- Si(111) with one H on each top Si atom, etch step (*Si)3SiH + H2O(g) + H2O(g) → (*Si)2SiH(OH) + *SiH + H2O(g) (H2O breaking the Si-Si back bond, with a second H2O as the proton's relay), A = 1.15 nm² per surface cell: ωB97M-V//r2SCAN+rVV10 with a CCSD(T) cluster correction (remark: not checked against measurements) total co-adsorption energy of the two molecules in the initial state, negative for binding -0.44 eV, ΔE (separated reactants → separated products) 0.18 eV, final-state energy before desorption, relative to the separated reactants -0.17 eV, energy to desorb the gaseous product 0.34 eV
- α-cristobalite SiO2(101) terminated by 4.9 non-geminal single silanol groups per nm², reaction O-H* + SiMe3(OMe) + H2O → O-SiMe3* + MeOH + H2O (first ligand exchange), lateral cell area of 1.63 nm²: rev-vdW-DF2//r2SCAN+rVV10 (remark: not checked against measurements) co-adsorption energy of the two molecules in the initial state, with negative values meaning binding -1.46 eV, energy of the separated products relative to the separated reactants -0.35 eV, E_rxn at the most stable site found (separated products vs. separated reactants) -0.42 eV, product-complex energy relative to the separated reactants (products adsorbed, not yet desorbed) -1.42 eV, total E_des of the two product gases 1.06 eV